Computed values

Ti3C2N (space group P-3m1) was studied in HSE, where its lowest optical-branch frequency at the BZ center (negative for an imaginary mode) equals 189.2 1/cm.

Within GGA-PBEsol, Ge-III (shear strain of +2.25% between the [110] and [001] directions) is found to have a lowest optical-branch frequency at the BZ center (negative for an imaginary mode) of 49.05 1/cm.

SrLa2Se4 (space group Fd-3m) was studied in r²SCAN, where its lowest optical-branch frequency at the BZ center (negative for an imaginary mode) equals 36.04 1/cm, its relative permittivity εr (electronic contribution, averaged over directions) equals 4.828, its n_avg (long-wavelength limit, mean over directions) equals 2.197 and its optical birefringence (extraordinary minus ordinary) equals 0.000.

Within r²SCAN, NaLiCdTiO4 (space group I-4) ((001) biaxial strain, ε = -1.5%) is found to have a lowest optical-branch frequency at the BZ center (negative for an imaginary mode) of 136.5 1/cm, a relative permittivity εr (electronic contribution, averaged over directions) of 3.372, a n_avg (long-wavelength limit, mean over directions) of 1.836 and an optical birefringence (extraordinary minus ordinary) of 0.072.

Within MACE-MPA-0 (machine-learned potential), Gd2MnCo2 (space group Immm) (remark: not the ground state) is found to have a lowest optical-branch frequency at the BZ center (negative for an imaginary mode) of 82.94 1/cm.

Within PET-MAD-S 1.6 (machine-learned potential), CaPdLiZn (space group R3m) is found to have a lowest optical-branch frequency at the BZ center (negative for an imaginary mode) of 87.18 1/cm.

VIr3 (space group Pm-3m) (uniaxially strained by -1.5% along [001]) was studied in r²SCAN, where its lowest optical-branch frequency at the BZ center (negative for an imaginary mode) equals 117.6 1/cm.

Si (space group Ia-3) (uniaxially strained by +1.5% along [001]) was studied in MACE-MPA-0 (machine-learned potential), where its lowest optical-branch frequency at the BZ center (negative for an imaginary mode) equals 116.2 1/cm.